Calculated properties

C54 TiGe2 (space group Fddd), +4.5% shear strain between [001] and [010] | optB88-vdW | D(E) averaged from about 0.2 eV below to about 0.2 eV above EF 0.362 states/eV per atom
Ti5RuAlC3 (space group R3m, no. 160) | GGA-PBE | D(E) averaged from about 0.2 eV below to about 0.2 eV above EF 0.444 states/eV per atom